First-principles data

amorphous oxide of In and Ga in the atomic ratio 1:1, Ga atom (bonded to 5 O; to 4 O without the defect; 3.61 Å from the defect) at interstitial H (charge -1; as H on metal; nearest metals In at 1.7 Å, In at 2.0 Å, Ga at 3.2 Å, Ga at 3.5 Å and In at 3.5 Å) | HSE06 on r2SCAN geometries (remark: such values missed their lab check; a learned potential made the glass; usually not the lowest form at this charge; includes a lasting rearrangement of the glass) | ⁷¹Ga quadrupolar coupling constant C_Q -18.1 MHz
gaseous FeO(OH)2, name: dihydroxooxoiron | r2SCAN-D4//ωB97X-D3(BJ) (remark: not checked against measurements) | vertical ionization energy 9.99 eV | electron affinity at the fixed neutral geometry 1.91 eV | VDE (anion) 2.89 eV
an isolated pair of neutral Na and Ta atoms, lowest electronic state found, relative to the separate atoms | scalar-relativistic r2SCAN (remark: not checked against measurements) | pair potential V(r) at r = 0.25 Å 7661.5 eV | pair potential V(r) at r = 0.3 Å 4896.4 eV | pair potential V(r) at r = 0.35 Å 3246.4 eV | pair potential V(r) at r = 0.4 Å 2243.9 eV | pair potential V(r) at r = 0.45 Å 1601.1 eV | pair potential V(r) at r = 0.5 Å 1164.3 eV
diffusion of the B interstitial or interstitialcy along the Σ19 (331)[1-10] symmetric tilt grain boundary in diamond-cubic Si, charge 0 | DFT (PBEsol) (remark: not checked against measurements) | E_seg vs. the same defect in bulk Si (negative = bound) -0.54 eV
model native oxide of Mo: a-MoO₃, 4.1 OH nm⁻², tricarbonyl(trimethylenemethane)ruthenium adsorbed on a full inhibitor layer of (dimethylamino)trimethylsilane (bound by SiMe3(NMe2) + H* → SiC3H9* + C2H7N; 2.7 per nm²), 1.46 nm² cell | r2SCAN+rVV10 (remark: one patch of a glass that a learned potential made) | shortest H···H distance between the molecule and an inhibitor 2.25 Å | height of the precursor Ru atom above the topmost heavy atom of the undisturbed layer 1.9 Å | net charge of the adsorbed molecule by Bader charge analysis 0.00 e
dissociation of adsorbed RhCl(CO)₂ into adsorbed Rh(CO)₂ and Cl on NH-precovered Rh(111) (6.0 NH per nm²), 1.01 nm² cell | harmonic transition-state theory on RPBE//rev-vdW-DF2 (remark: the layer rearranges into a higher form than its reference, and a lower one may exist; the barrier may be too high, as the path starts above the reactants' lowest state; the saddle has no imaginary mode on a rigid slab; may be too fast, as any rise to the separated fragments isn't counted) | log₁₀ of the forward rate constant k_f (s⁻¹) at 200 °C 7.8 | log₁₀ of the forward rate constant k_f (s⁻¹) at 300 °C 8.8 | log₁₀ of the forward rate constant k_f (s⁻¹) at 400 °C 9.5
ceria (CeO2) [Fm-3m], interstitial Ru | r2SCAN with HSE06 band edges (remark: a further charge may be stable; a lower state may be missing) | most positive stable charge state 4 e | lowest charge state that is stable 1 e
(Ga, H) co-doped anatase TiO₂ (2 Ga_Ti + 2 H_i in 8 f.u.), lowest arrangement found, stress-free, space group P21, the ideal anatase cell's axes a ≤ b | DFT-LDA (remark: not checked against measurements; includes local shifts around the defects) | average polar shift of Ti in the a direction 0.017 Å | mean polar off-centring of titanium along the b axis 0.017 Å | site-averaged Ti polar displacement δ_c 0.000 Å | P_ion (formal charges) 3.2 μC/cm2
amorphous SiOCN containing 11 atomic percent hydrogen (modeled as Si₄₀O₄₀N₁₈C₁₀H₁₄), one H2O molecule, at one cell's bottleneck, in a ring of 8 Si, 1 C, 2 N and 5 O atoms, centred 2.09 Å from the nearest atom of the undisturbed glass, closest contact H to O 1.72 Å | r2SCAN+rVV10 (remark: the glass is a bond-switching model; for the intact gas, which may also react with the glass) | hop length 4.0 Å | largest shift in position of a glass atom from before to after the hop 0.1 Å | hopping barrier for that one jump from its shallower minimum, using coarser settings 0.27 eV | single-hop migration barrier from the deeper site (coarser settings) 0.51 eV
TiO₂:Y (rutile, 2 Y_Ti + 1 V_O in 8 f.u.), lowest arrangement found, (101) film clamped to the lattice of SnO2, space group P1, the ideal rutile cell's axes, single domain at 0 K and fixed strain | DFT-LDA (remark: the same calculation in r2SCAN+rVV10 missed its lab check; undoped rutile TiO2 comes out much too soft) | average static dielectric constant 33.0 | out-of-plane ε(0) 35.5 | a-axis static dielectric constant 29.9 | static κ along the b axis 29.9 | static k value in the c direction 39.3
amorphous multicomponent oxide with In, Ga and Zn cations in a mole ratio of 2:1:2, O atom (bonded to 1 In, 1 Ga and 1 Zn; 3.04 Å from the defect) at an O vacancy holding one H (charge +1; as H on metal; the missing O was bonded to 2 In, 1 Ga and 1 Zn; nearest metals Zn at 1.9 Å, In at 2.2 Å, Ga at 2.4 Å, In at 2.6 Å and Zn at 3.1 Å) | r2SCAN meta-GGA (remark: not checked against measurements; a learned potential made the glass; without the cell's charged background, about 0.2 eV higher per unit of positive charge; with the core hole its sign may differ) | O 1s binding energy shift in the initial-state approximation, relative to the O mean in the pristine film -0.17 eV | O 1s BE shift (initial state only, same atom, defective minus pristine) 0.17 eV
amorphous multicomponent oxide with In, Ga and Zn cations in a mole ratio of 5:1:6, O atom (bonded to 3 In and 1 Zn; 3.26 Å from the defect) at an O vacancy holding one H (charge +1; as H on metal; the missing O was bonded to 2 In and 2 Zn; nearest metals Zn at 1.9 Å, In at 2.0 Å, In at 2.2 Å, Zn at 2.4 Å and Zn at 3.0 Å) | r2SCAN meta-GGA (remark: such values missed their lab check; a learned potential made the glass) | C_Q(¹⁷O) -2.50 MHz | asymmetry parameter η of the electric field gradient tensor 0.29
gas-phase dissociative electron attachment e⁻ + iPrOH → iPr⁻ + OH, parent molecule: isopropanol | ωB97M-V//ωB97X-D3(BJ) (remark: not checked against measurements) | thermodynamic energy threshold E_thr at 0 K 4.30 eV
GaFCl⁻ formation by electron attachment to gas-phase GaF₂Cl with loss of a neutral fluorine atom | ωB97M-V//ωB97X-D3(BJ) (remark: not checked against measurements) | thermodynamic energy threshold E_thr at 0 K 2.07 eV
gaseous SnCl2(OH), name: dichloro(hydroxo)tin | ωB97M-V//ωB97X-D3(BJ) | cation relaxation energy (E_relaxed − E_neutral geometry) -1.02 eV | energy change on structural relaxation of the anion after vertical electron attachment -0.85 eV
amorphous oxide of Ga and Zn in the atomic ratio 1:5, metal with a share of the trapped electrons at an O vacancy (charge 0) | HSE06 on r2SCAN geometries (remark: such values missed their lab check; a learned potential made the glass) | site-averaged magnitude of the ⁶⁷Zn NMR quadrupolar coupling C_Q (10 such Zn sites) 25.6 MHz | minimum magnitude of the ⁶⁷Zn quadrupolar coupling constant C_Q over 10 sites where that atom is Zn 11.9 MHz | largest absolute ⁶⁷Zn NQCC (C_Q) of 10 sites with Zn in that position 41.2 MHz | 1σ scatter of absolute ⁶⁷Zn C_Q values over 10 sites occupied by Zn 10.8 MHz | size of the quadrupole coupling C_Q of ⁶⁷Zn (mean over the 3 sites where it's bonded to 2 O) 39.8 MHz | size of the quadrupole coupling C_Q of ⁶⁷Zn (mean over the 7 sites where it's bonded to 3 O) 19.6 MHz